DFT results

- Na2ZnCl4 (space group I-42d): r2SCAN+rVV10 magnetic moment per atom 0.00 μB per atom
- GaI<sub>3</sub> (gallium(III) iodide) (space group P2<sub>1</sub>/c, monoclinic): r2SCAN+D4 magnetic moment per atom 0.00 μB per atom
- Mn<sub>2</sub>TeO<sub>6</sub> (space group P2, monoclinic): r2SCAN+U magnetic moment per atom 0.89 μB per atom
- Cs4Au3NH2 (space group Amm2): r2SCAN+rVV10 magnetic moment per atom 0.00 μB per atom
- Li2Cu2HfSe4 (space group Pban): GGA-PBE magnetic moment per atom 0.00 μB per atom
- TaSbO4 (space group Pnna): r2SCAN meta-GGA magnetic moment per atom 0.00 μB per atom
- FeNbTe2 (space group P3m1): r2SCAN+rVV10 magnetic moment per atom 0.00 μB per atom
- RbNa<sub>2</sub>ScF<sub>6</sub> (space group R3, rhombohedral): r2SCAN meta-GGA magnetic moment per atom 0.00 μB per atom
- Mn<sub>2</sub>BiAs (space group P-6m2, hexagonal): r2SCAN meta-GGA magnetic moment per atom 1.96 μB per atom
- ScAlB<sub>2</sub> (space group R3m, rhombohedral): r2SCAN meta-GGA magnetic moment per atom 0.00 μB per atom
- Ta<sub>3</sub>N<sub>2</sub> (space group Cmcm, orthorhombic): r2SCAN meta-GGA magnetic moment per atom 0.00 μB per atom
- Ni<sub>2</sub>FeSbO<sub>6</sub> (space group R3, rhombohedral): HSE06 hybrid DFT magnetic moment per atom 0.50 μB per atom
- MgZn<sub>2</sub>P<sub>2</sub> (space group Ibca, orthorhombic): r2SCAN meta-GGA magnetic moment per atom 0.00 μB per atom
- ZrAuIn (space group F-43m, cubic): GGA-PBE magnetic moment per atom 0.00 μB per atom
- NiCo<sub>2</sub>SiS<sub>4</sub> (space group I-42m, tetragonal): r2SCAN meta-GGA (remark: the magnetic order is undecided) magnetic moment per atom 0.75 μB per atom
- FrAgAt<sub>2</sub> (space group P4/nmm, tetragonal): r2SCAN+rVV10 magnetic moment per atom 0.00 μB per atom